Within r²SCAN, the (Ti_Si–Si_C) defect complex in 4H-silicon carbide (polytype 4H, total charge Q = +1, local symmetry C_3v) is found to have a mean distance from Si to 3 Si neighbours (for the defect's Si) of 2.188 Å and a net spin moment of 1 μB.